formula; symmetry; system; theory; remark; result
gas-phase dissociation i-C3F7 → CF3CF + CF3; -; parent molecule: heptafluoroisopropyl radical; B2GP-PLYP-D3(BJ)//ωB97X-D3(BJ); not checked against measurements; BDE at 0 K 3.75 eV
Si(100)-(2×1) with every dimer capped by one OH and one H, the OH groups aligned on one side of the row; -; "O atom (in a molecule with no bond to the surface; bonded to H and C; donating an H bond to O) of intact adsorbed HCOOH, surface coverage 0.85 nm⁻²"; r²SCAN ΔSCF on r²SCAN+rVV10 geometries; "not checked against measurements; at best metastable, as a reacted form is lower"; initial-state part of the O 1s shift (relative to O bonded to H and C in gaseous HCOOH) -0.45 eV
tantalum(III) nitride (TaN); Fm-3m; random substitution of nitrogen by carbon, N-site fraction 24%, overall site fraction 12.0/100; r²SCAN on PBEsol geometries; the perfect host distorts too; "approximate Ta share of the projected DOS at the Fermi level 87 %; approximate N share of the projected DOS at the Fermi level 11 %; approximate C share of the projected DOS at the Fermi level 3 %"
amorphous indium zinc oxide with an atomic In:Zn ratio of 1:1; -; "O atom (of a hydroxyl; neighbours In at 2.15 Å (which has 6 O), In at 2.18 Å (6 O), In at 2.54 Å (6 O); H at 0.993 Å; 0.99 Å from the defect) at interstitial H (charge +1; as a hydroxyl; nearest metals In at 2.6 Å, Zn at 2.6 Å, In at 2.7 Å, In at 2.9 Å and In at 3.0 Å), broadening = 1 eV, energy calibrated to expt. ZnO peak"; r²SCAN with half a core hole; "such values missed their lab check; a learned potential made the glass; includes a lasting rearrangement of the glass"; "leading-edge position of the O K-edge XAS at σ_abs = 0.25 Mb 533.08 eV; center of gravity of the O K-edge absorption from 528 to 548 eV 540.19 eV; O K-edge XANES peak energy (peak 1 of 4) 534.5 eV; O K-edge NEXAFS peak energy (2nd peak out of 4) 537.8 eV; O K-edge absorption peak energy (3rd of 4 peaks) 539.8 eV; photon energy of the 4th of 4 absorption maxima at the oxygen K edge 542.6 eV"
gaseous [Al(NHtBu)3]2; -; -; PBE0-D3(BJ); -; "molecular dipole moment 0.00 D; HOMO level -5.80 eV; computed HOMO-LUMO separation 5.45 eV; zero-point vibrational energy (ZPVE) 2192.1 kJ mol⁻¹; standard entropy S° at 298 K 1003 J/(mol K); harmonic IR peak position of the most intense band 1267 cm⁻¹"
alpha-quartz silicon(IV) oxide; P3221; point defect H_i, net magnetization 0 μB (q = +1), 1 μB (q = 0); DD-r²SCAN; "one charge is never the lowest (negative U); such values missed their lab check"; "vertical absorption energy for exciting an electron from the defect at charge 0 to the conduction band 9.30 eV; vertical emission energy for recombination of a valence band hole with the defect in charge state 0 1.29 eV"
the reaction SiI(CH3)2* → Si(CH3)2* + I* on Cu(111); -; -; r²SCAN+rVV10//rev-vdW-DF2; "not checked against measurements; an adsorbate has partly split"; reaction energy at infinite separation of the adsorbed species -0.15 eV
NH3 attack on cluster-modeled low-k organosilicate (Si(CH3)3-OSiH3) in water with Si-O bond rupture; -; explicit solvation by 3 further H2O, 1 mol dm⁻³ etchant, by an associative mechanism; r²SCAN-D4/SMD//B3LYP-D4; this method missed its lab check; "Gibbs free energy of activation ΔG‡ at 25 °C for the greatest climb from the reactants or any previously reached minimum 106.3 kJ mol⁻¹; log10 k (Eyring, per bond, k in s⁻¹, 25 °C, 1 M etchant) -5.8"
amorphous In-Zn oxide (In:Zn = 1:3); -; "O atom (neighbours Zn at 1.92 Å (which has 3 O), Zn at 1.98 Å (4 O), In at 2.15 Å (6 O); 2.23 Å from the defect) at an O vacancy holding one H (charge -1; as H on metal; the missing O was bonded to 1 In and 3 Zn; nearest metals Zn at 1.5 Å, Zn at 1.7 Å, Zn at 1.8 Å, Zn at 2.6 Å and Zn at 2.9 Å)"; r²SCAN ΔSCF; "not checked against measurements; a learned potential made the glass; metals trap two of the electrons, and in HSE06 such forms are almost never as stable as charge +1; without the cell's charged background, about 0.2 eV higher per unit of positive charge"; O 1s chemical shift in binding energy, referenced to the average of all O sites in the defect-free film -0.71 eV
H-passivated Si0.5Ge0.5(001)-2×1, except at the reaction site, pseudomorphic to Si with −2.0% in-plane strain; -; reaction SiHCl3(g) → SiHCl2* + Cl* (dissociative adsorption) at the two atoms of one dimer (bare Ge and bare Ge), cell cross-section 2.36 nm² parallel to the surface; transition-state theory on HSE06-D3(BJ)//r²SCAN+rVV10; "r2SCAN+rVV10 missed its lab check on barriers; one random arrangement of the alloy"; "log k (base 10, s⁻¹) referenced to the adsorbed state, T = 800 °C 9.3; log k (base 10, s⁻¹) referenced to the adsorbed state, T = 1000 °C 9.7"
CH3F on an otherwise clean W(110) surface; -; molecular adsorption, coverage 0.88 nm⁻²; rev-vdW-DF2; the same calculation in r2SCAN+rVV10 missed its lab check; adsorption energy, negative when adsorption is favourable -0.34 eV
aqueous conversion of [Cu(N2H4)(H2O)5]²⁺ (octahedral, doublet, ligand bound by 1 amine N) to [Cu(N2H4)(H2O)4]²⁺ (square pyramidal, doublet, ligand bound by 1 amine N); -; "balanced by liquid water; ligand, in any protonation state: hydrazine"; ωB97M-V/SMD//B3LYP-D4 with no outer waters; not checked against measurements; standard Gibbs energy difference (products − reactants) at 25 °C 3.4 kJ mol⁻¹
the gas-phase dissociative ionization e⁻ + ScI → Sc + I⁺ + 2 e⁻; -; -; r²SCAN-D4//ωB97X-D3(BJ); "not checked against measurements; includes a large, rough spin-orbit shift; a ground state's spin is unsure"; 0 K thermochemical threshold energy 13.94 eV
Nb(110) with 7.3 F per nm² on its terrace; -; etch step *NbOF + *F → NbOF2(g) (the Nb is an adatom, and takes F from the terrace), 1.23 nm² cell; RPBE//r²SCAN+rVV10; "not checked against measurements; the open-shell product is less sure"; "reaction energy including product desorption 2.60 eV; desorption energy of the product molecule 2.24 eV"
magnesium monoxide (MgO); -; point defect Cu_Mg, global-minimum configuration found for each charge state; DD-r²SCAN; "the supercell may bias an open shell's anisotropy; not checked against measurements"; "algebraically smallest eigenvalue of P_ij, the elastic dipole tensor, in the 0 charge state (positive if the crystal expands) -2.6 eV; median of the three elastic dipole tensor eigenvalues for the defect with charge 0 (positive when the crystal tends to expand) 1.9 eV; elastic dipole tensor, max. principal value (q = 0, > 0 for expansion) 1.9 eV"
4H-carborundum; -; B_C-O_i, 4H polytype, charge +1, on the C site with 4 Si at 1.89 Å, atom: B with 1 O at 1.38 Å and 2 Si at 1.89 Å, part of the defect; r²SCAN ΔSCF; such values missed their lab check, which had only other elements; initial-state component of the B 1s XPS chemical shift, referenced to boron substituting for silicon in the -1 charge state 0.52 eV